Computed values

compound, space group, case, functional, remark, result
m-HfO2, -, "arsenic-on-hafnium substitution (As_Hf), charge 0, spin 1/2, about C1 symmetry, nucleus: O with 3 Hf at 2.13 to 2.23 Å and 1 As at 2.28 Å, 2.28 Å from the atom with the most spin", r²SCAN on HSE06 geometries, this charge is never the stable one; in a test radical the isotropic part was over 25% off the all-electron value, a_iso(¹⁷O) -46.2 MHz; b(¹⁷O) in A∥ = a + 2b -20.3 MHz
alpha-Al2O3, -, "antimony-on-aluminum substitution (Sb_Al), charge -3, spin 1/2, about C1 symmetry, nucleus: O with 3 Al at 1.78 to 1.86 Å and 1 Sb at 2.34 Å, 2.34 Å from the atom with the most spin", PBEsol on HSE06 geometries, this charge is never the stable one, a_iso(¹⁷O) -108 MHz; b(¹⁷O) in A∥ = a + 2b -15.7 MHz; e²qQ/h for ¹⁷O 3.25 MHz; ∫(ρ↑ − ρ↓) dV over the atom's Voronoi cell 0.111 electrons
alpha-quartz SiO2, P3221, "Cr on Si's site, charge +1, spin 1/2, about C2 symmetry, nucleus: O with 1 Si at 1.67 Å and 1 Cr at 1.68 Å, 1.68 Å from the atom with the most spin, mean of 2 alike", DD-PBE0 on HSE06 geometries, -, a_iso(¹⁷O) 1.55 MHz; b(¹⁷O) in A∥ = a + 2b -11.8 MHz; e²qQ/h for ¹⁷O -4.64 MHz; ∫(ρ↑ − ρ↓) dV over the atom's Voronoi cell 0.008 electrons
c-In2O3, -, "calcium-on-indium substitution (Ca_In), charge 0, spin 1/2, on the In site with 6 O at a mean 2.18 Å, about C1 symmetry, nucleus: O with 4 In at 2.13 to 2.29 Å, 2.73 Å from the atom with the most spin", HSE06, "a lower, rearranged state exists", a_iso(¹⁷O) -11.7 MHz; b(¹⁷O) in A∥ = a + 2b -15.8 MHz; e²qQ/h for ¹⁷O -1.66 MHz; quadrupolar asymmetry parameter η_Q 0.38; ∫(ρ↑ − ρ↓) dV over the atom's Voronoi cell 0.089 electrons; net s-electron spin within the atom's projector augmented-wave sphere 0.002 electrons
Si2N2O, Cmc21, "vacancy of N next to a vacancy of Si, charge 0, spin 1/2, about C1 symmetry, nucleus: O with 2 Si at 1.63 Å, 2.62 Å from the atom with the most spin", PBEsol on HSE06 geometries, -, a_iso(¹⁷O) -2.95 MHz; b(¹⁷O) in A∥ = a + 2b -10.3 MHz; e²qQ/h for ¹⁷O -4.78 MHz; ∫(ρ↑ − ρ↓) dV over the atom's Voronoi cell 0.060 electrons
InGaZnO4, #10, "complex of a zinc antisite on the gallium site and a silicon-on-gallium substitution (Zn_Ga–Si_Ga), Ga and Zn ordered in rows, charge +1, spin 1/2, about C1 symmetry, nucleus: O with 1 Zn at 1.97 Å and 3 In at 2.16 to 2.18 Å, 2.88 Å from the atom with the most spin", DD-PBE0 on HSE06 geometries, -, a_iso(¹⁷O) -4.28 MHz; b(¹⁷O) in A∥ = a + 2b -6.80 MHz; e²qQ/h for ¹⁷O -0.43 MHz; ∫(ρ↑ − ρ↓) dV over the atom's Voronoi cell 0.036 electrons
ZnO, -, "complex of a zinc monovacancy and a magnesium-on-zinc substitution (V_Zn–Mg_Zn), charge 0, spin 1, about C1 symmetry, nucleus: O with 3 Zn at 2.01 Å, with the most spin", PBEsol on HSE06 geometries, -, a_iso(¹⁷O) -8.64 MHz; b(¹⁷O) in A∥ = a + 2b -28.0 MHz; e²qQ/h for ¹⁷O -2.79 MHz; ∫(ρ↑ − ρ↓) dV over the atom's Voronoi cell 0.410 electrons
monoclinic ZrO2, -, "titanium-on-zirconium substitution (Ti_Zr), charge -2, spin 1, about C1 symmetry, nucleus: O with 3 Zr at 2.11 to 2.20 Å and 1 Ti at 2.26 Å, 2.26 Å from the atom with the most spin", DD-PBE0 on HSE06 geometries, -, a_iso(¹⁷O) 1.90 MHz; b(¹⁷O) in A∥ = a + 2b -0.92 MHz; e²qQ/h for ¹⁷O -0.60 MHz; ∫(ρ↑ − ρ↓) dV over the atom's Voronoi cell 0.037 electrons
β-Ga2O3, -, "nitrogen interstitial (N_i), charge 0, spin 1/2, about C1 symmetry, nucleus: O with 3 Ga at 1.83 to 1.94 Å, 2.88 Å from the atom with the most spin", HSE06, -, a_iso(¹⁷O) -5.36 MHz; b(¹⁷O) in A∥ = a + 2b -2.08 MHz; e²qQ/h for ¹⁷O 5.56 MHz; quadrupolar asymmetry parameter η_Q 0.38; ∫(ρ↑ − ρ↓) dV over the atom's Voronoi cell 0.012 electrons; net s-electron spin within the atom's projector augmented-wave sphere 0.001 electrons
HfZrO4, #7, "copper-on-hafnium substitution (Cu_Hf), polar orthorhombic phase, Hf and Zr in alternate (001) planes, charge -1, spin 1, about C1 symmetry, nucleus: O with 1 Cu at 1.93 Å and 2 Zr at 2.04 to 2.16 Å, 1.93 Å from the atom with the most spin", DD-PBE0 on HSE06 geometries, -, a_iso(¹⁷O) -28.7 MHz; b(¹⁷O) in A∥ = a + 2b -22.2 MHz; e²qQ/h for ¹⁷O -6.43 MHz; ∫(ρ↑ − ρ↓) dV over the atom's Voronoi cell 0.264 electrons
tetragonal GeO2, -, "complex of an oxygen monovacancy and a nitrogen-on-oxygen substitution (V_O–N_O), charge +2, spin 1/2, about C2v symmetry, nucleus: O with 3 Ge at 1.87 to 1.90 Å, 5.15 Å from the atom with the most spin, mean of 4 alike", DD-PBE0 on HSE06 geometries, -, a_iso(¹⁷O) -0.54 MHz; b(¹⁷O) in A∥ = a + 2b -0.38 MHz; e²qQ/h for ¹⁷O 8.02 MHz; ∫(ρ↑ − ρ↓) dV over the atom's Voronoi cell 0.002 electrons